{"compound": "baddeleyite (zirconia)", "system": "complex formed by a substitutional N impurity at the O site and a substitutional Ge impurity at the Zr site, charge state -1, 4-fold coordinated O site, C1 symmetry", "method": "HSE06 at r²SCAN's lattice", "N–Ge bond length at the defect [Å]": 1.850}
{"compound": "corundum (alumina)", "system": "complex formed by a substitutional N impurity at the O site and a substitutional Ge impurity at the Al site, charge state 0, C1 symmetry", "method": "HSE06 at r²SCAN's lattice", "N–Ge bond length at the defect [Å]": 1.784}